With DFT-HSE06, we obtain for Mg5ZnO6 [R32, rhombohedral] (+1% biaxial strain in the (0001) plane, other dimensions held) a theoretical direct band gap of 4.324 eV.

Calculations on Ba2AuN [R-3m, rhombohedral] with DFT-HSE06 yield a theoretical direct band gap of 1.278 eV.

With DFT-HSE06, we obtain for SrSe3 [P-421m] (on the lattice of SrS3) a theoretical direct band gap of 2.063 eV.

With DFT-HSE06, we obtain for BaRhO6I [P312] a theoretical direct band gap of 3.545 eV.

Calculations on CsAgHfF6 [P312, trigonal] (+4.5% shear strain between [1-100] and [11-20]) with rSCAN yield a theoretical direct band gap of 3.871 eV.

With DFT-HSE06, we obtain for LiGaS2 [I-42d, tetragonal] (on the lattice of LiAlS2) a theoretical direct band gap of 4.294 eV. Experimentally, unstrained LiGaS2 (Pna21) has a band gap of 4.15 eV.

Calculations on BeZn3SeTe3 [Cm, monoclinic] with DFT-r2SCAN yield a theoretical direct band gap of 1.557 eV.

With DD-r²SCANH, we obtain for HgSb2S2Cl2 [C2/m] (on the lattice of HgSb2Se2Cl2) a theoretical direct band gap of 2.217 eV.

With DFT-HSE06, we obtain for Ca2MgS3 [P-3m1, trigonal] a theoretical direct band gap of 4.455 eV.

Calculations on Pb2Zn2SeSTe2 [Pm, monoclinic] (on the lattice of Pb2Sn2SeSTe2) with DFT-HSE06 (remark: doubtful: a control may not isolate what it is meant to, or may not be quite as described) yield a theoretical direct band gap of 1.066 eV.

With PBEsol+D3(BJ), we obtain for ordered Rb2Se0.5Te0.5 [P4/mmm, tetragonal] a theoretical direct band gap of 1.759 eV.

Calculations on VRhGe [F-43m, cubic] with DFT-PBEsol yield a theoretical direct band gap of 0.869 eV.